When As₇Au₄Ge (space group P1) is calculated with r2SCAN, the density is 8.56 g/cm³, the energy above competing phases is 77 meV/atom, the cohesive energy is 3.12 eV/atom and the states at Fermi level is 0.44 per eV per atom.
When CrF₁₂LiMg₄ (space group P2₁2₁2) is calculated with r2SCAN, the density is 3.29 g/cm³, the energy above competing phases is 12 meV/atom and the cohesive energy is 4.85 eV/atom.
We ran r2SCAN on Cu₆NaO₈ (space group Pmn2₁) and found that its density is 5.27 g/cm³, its energy above competing phases is 42 meV/atom, its cohesive energy is 3.93 eV/atom and its states at Fermi level is 0.13 per eV per atom.
We ran r2SCAN on AsO₅Ta (space group Pca2₁) and found that its density is 5.29 g/cm³, its energy above competing phases is -56 meV/atom and its cohesive energy is 5.76 eV/atom.
We ran r2SCAN+D4 on ClO₃SbTe (space group Pnma) and found that its density is 5.03 g/cm³ and its energy above competing phases is -17 meV/atom.
When ScTe₄Zn₂ (space group P3̄m1) is calculated with r2SCAN+rVV10, the density is 5.54 g/cm³, the cohesive energy is 3.22 eV/atom and the states at Fermi level is 0.455 per eV per atom.
When Li6Nb5SbF36 (space group P3) is calculated with r2SCAN+rVV10, the density is 3.90 g/cm³, the energy above competing phases is 35 meV/atom and the cohesive energy is 4.87 eV/atom.
We ran r2SCAN on Hf₂IrMn (space group P4/mmm) and found that its density is 15.20 g/cm³, its energy above competing phases is 55 meV/atom, its cohesive energy is 6.35 eV/atom and its states at Fermi level is 0.28 per eV per atom.
We ran r2SCAN on Ge₃Nd₅Ru (space group Pnma) (spin-paired calculation) and found that its density is 7.37 g/cm³ and its states at Fermi level is 0.32 per eV per atom.
We ran r2SCAN+rVV10 on BeHg₂₂Mg₈RhSe₃₂ (space group P1) and found that its density is 6.82 g/cm³, its energy above competing phases is 71 meV/atom, its cohesive energy is 2.50 eV/atom and its states at Fermi level is 0.00 per eV per atom.
When RuSSe (space group P2₁3) is calculated with r2SCAN, the density is 7.21 g/cm³, the energy above competing phases is 18 meV/atom and the cohesive energy is 4.52 eV/atom.
When Ni₅Pt₃ (space group P4/mmm) is calculated with r2SCAN, the density is 14.54 g/cm³, the energy above competing phases is 17 meV/atom, the cohesive energy is 5.13 eV/atom and the states at Fermi level is 1.22 per eV per atom.